Simulation summary

With LDA, we obtain for TaMnRu₂ [P4/mmm, #123] an electronic density of states near the Fermi level (within about 0.4 eV) of 0.686 states/eV per atom, a spin polarisation of the electronic states near the Fermi level of 21.33 % and a largest atomic spin magnetic moment of 3.073 μB.
With r²SCAN, we obtain for In₃GaN₂SbP [Cm, #8] a formation energy of -0.01 eV atom⁻¹.
With vdW-DF2, we obtain for Na2SrSbH [P4/mmm] an electron band mass of 0.33 m0.
With PBEsol, we obtain for Cs₂PdSe₂ [Immm, #71] a bulk modulus K of 29 GPa.
With PBEsol, we obtain for Pb₄GeTe₅ [I4/mmm, #139] a formation energy of -0.29 eV atom⁻¹.
With r²SCAN, we obtain for Nb₂IrPt₅ [I4/mmm, #139] an electronic density of states near the Fermi level (within about 0.2 eV) of 0.910 states/eV per atom.
With SCAN, we obtain for SrNiZnAl2 [I4mm] (remark: doubtful: it includes the strain energy of another functional's geometry) a formation energy of -0.36 eV atom⁻¹.
With PET-OMAD-S (machine-learned potential), we obtain for LiAsSe₂ [R3m, #160] a stiffness matrix element C11 of 89.35 GPa, a stiffness matrix element C12 of 31.58 GPa, a stiffness matrix element C13 of 19.18 GPa, a stiffness matrix element C33 of 91.86 GPa and a stiffness matrix element C44 of -3.89 GPa.
Calculations on RuIr₃ [Cmmm, #65] with PBEsol yield a formation energy of -0.02 eV atom⁻¹.
Calculations on Be [P6₃/mmc, #194] with SCAN+rVV10 yield a ρ × λ parallel to the c axis of 23.42 10⁻¹⁶ Ω m².
With MACE-MPA-0 (machine-learned potential), we obtain for MgHfRh₄Zn₂ [P4/mmm, #123] a formation energy of -0.69 eV atom⁻¹.
Calculations on Cr₂Mn₃Al [P4/mmm, #123] (+3% biaxial strain in the (001) plane, other dimensions held) with MACE-MPA-0 (machine-learned potential) yield a strain energy of 21.28 meV/atom and an avg. in-plane stress (+ = tension) of 8.875 GPa.
Calculations on InGa₃P₃As [R3m, #160] with evGW@r²SCAN yield a theoretical E_g^dir of 1.388 eV.
With M06-SX, we obtain for ReTiMo₂Te₈ [Pmm2, #25] a theoretical VBM–CBM gap of 0.00 eV.
Calculations on Hf₂Au₂CuZnAl₂ [P4̄m2, #115] with PET-MAD-S 1.6 (machine-learned potential) yield a formation energy of -0.36 eV atom⁻¹.
With vdW-DF2, we obtain for IrPdHf₂ [Fm3̄m, #225] a theoretical VBM–CBM gap of 0.00 eV.